{"formula": "Ni4Ca2SrBaSi4", "sg": "I4mm", "xc": "OFR2", "enthalpy of formation [eV/atom]": -0.53}